Calculated properties

1. gaseous Nb(OEt)2, name: diethoxoniobium: binary-encounter-Bethe (BEB) theory on G0W0 levels//ωB97X-D3(BJ) (remark: not checked against measurements) total electron-impact ionization cross section at 50 eV 20.9 Å², total electron-impact ionization cross section at 70 eV 22.0 Å², total electron-impact ionization cross section at 100 eV 21.4 Å², total electron-impact ionization cross section at 200 eV 17.1 Å², total electron-impact ionization cross section at 500 eV 10.1 Å², total electron-impact ionization cross section at 1000 eV 6.12 Å²